Computed values

amorphous Al2O3 with 7.2 OH per nm², reaction O-[C4H12NSi]* + Mo(NtBu)2(NMe2)2 → O-Mo(NtBu)2(NMe2)* + [C4H12NSi]NMe2 (Mo(NtBu)2(NMe2)2 = bis(tert-butylimido)bis(dimethylamido)molybdenum) at a full inhibitor layer of bis(dimethylamino)dimethylsilane (bound by SiMe2(NMe2)2 + H* → SiC4H12N* + C2H7N; 1.8 per nm²), less one molecule per cell,, 1.11 nm² cell by ωB97M-V//r2SCAN+rVV10 (remark: not checked against measurements; an unconfirmed saddle; one patch of a glass that a learned potential made; other bonds change too; the slab has a lower form) => E<sub>TS</sub> − E(separated reactants) 0.06 eV
Si(110) with a SiO<sub>2</sub> interlayer beneath HfO<sub>2</sub>, Si dangling bond (backed by three Si, a centre of the Pb family) near the interface, 0.9 Å deep in Si, interface 4, bottom Si(110)/SiO<sub>2</sub> interface by HSE06 (remark: one site in one model) => net spin moment of the cell at charge 0 1 μB, nearest-neighbour distance of the Si atom (Si–Si), q = 0 2.292 Å, IAO atomic charge of Si for the defect in charge state 0 -0.10 e, maximum Hirshfeld spin moment on a single atom (Si), charge state 0 0.55 μB
amorphous-phase InGaZnO<sub>4</sub>, Ga atom (neighbours O at 1.83, 1.85, 1.85 and 1.92 Å; nearest metal Zn at 3.05 Å; 3.78 Å from the defect) at an O vacancy (charge +2; the missing O was bonded to 2 In, 1 Ga and 1 Zn; nearest metals Ga at 2.1 Å, In at 2.4 Å, Zn at 2.6 Å, In at 2.8 Å and Zn at 3.2 Å) by HSE06 on r2SCAN geometries (remark: such values missed their lab check; a learned potential made the glass; includes a lasting rearrangement of the glass) => ⁷¹Ga quadrupolar coupling constant C_Q 13.3 MHz, asymmetry parameter η of the electric field gradient tensor 0.45
reaction Rh(CH2CHCH2)(CO)2(g) + 17/2 O3(g) → Rh(s) + 5 CO2(g) + 2 H2(g) + 17/2 O2(g) + 1/2 H2O(g) by ωB97M(2) with measured sublimation enthalpies (remark: the same calculation in ωB97M-V missed its lab check) => enthalpy of reaction at 298 K -34.82 eV